Computed values

| formula | space group | functional | photon energy of the lowest singlet exciton, which lies its binding energy below the least direct gap in HSE06 [eV] |
|---|---|---|---|
| double perovskite barium yttrium tantalate | Fm$\bar{3}$m, No. 225 | derived from HSE06 and from the Bethe-Salpeter equation (on r²SCAN's bands) | 4.30 |
| trigonal Cs$_{3}$Rb(TeO$_{3}$)$_{2}$ | P321, No. 150 | derived from HSE06 and from the Bethe-Salpeter equation (on r²SCAN's bands) | 3.10 |